HSE06+rVV10 on r2SCAN+rVV10 geometries run on one Zr atom on a free-standing octahedral (1T) PtS2 monolayer missing one S atom from its upper face (remark: the same calculation in r2SCAN+rVV10 missed its lab check; at its deepest site the atom has taken the place of one Pt, which it pushed off; a lower state that displaces an atom of the sheet isn't counted) finished: binding energy (at its deepest site, against the free atom, positive if bound) = 7.95 eV, energy relative to an adatom on the pristine sheet (at its deepest site) = -2.09 eV
HSE06+rVV10 on r2SCAN+rVV10 geometries run on one Nb atom on free-standing monolayer 1T-ZrS2 with two S vacancies, one in each face and as close as they can be (remark: the same calculation in r2SCAN+rVV10 missed its lab check; includes a lasting relaxation of the sheet; the empty opening is metastable) finished: binding energy (at its deepest site, against the free atom, positive if bound) = 5.47 eV, energy relative to the free atom (at the transition state for passing through) = -3.89 eV, energy relative to an adatom on the pristine sheet (at its deepest site) = -0.46 eV, energy relative to an adatom on the pristine sheet (at the transition state for passing through) = 1.12 eV